Calculated properties

Within HSE06 ΔSCF on r²SCAN geometries, an O atom (neighbours Ga at 1.82 Å (which has 4 O), Zn at 1.92 Å (4 O), In at 2.14 Å (6 O); 3.97 Å from the defect) at interstitial H (charge -1; as H on metal; nearest metals Zn at 1.7 Å, In at 1.8 Å, Zn at 2.9 Å, In at 3.2 Å and Ga at 3.3 Å) in low-density amorphous InGaZnO$_4$ (4.75 g/cm³) (remark: not checked against measurements; a learned potential made the glass; usually not the lowest form at this charge; without the cell's charged background, about 0.2 eV higher per unit of positive charge) is found to have a core-electron binding energy shift ΔCEBE of O 1s from the O mean in the defect-free film of -0.63 eV.
An O atom (of a hydroxyl; neighbours Zn at 2.02 Å (which has 4 O), Ga at 2.14 Å (6 O), In at 2.28 Å (5 O); H at 0.972 Å; 0.97 Å from the defect) at interstitial H (charge +1; as a hydroxyl; nearest metals Zn at 2.4 Å, Zn at 2.5 Å, Ga at 2.6 Å, Zn at 2.7 Å and In at 2.7 Å) in a-InGaZnO (In:Ga:Zn = 1:3:2) was studied in HSE06 ΔSCF on r²SCAN geometries (remark: a learned potential made the glass; without the cell's charged background, about 0.2 eV higher per unit of positive charge), where its core-electron binding energy shift ΔCEBE of O 1s from the O mean in the defect-free film equals 1.51 eV.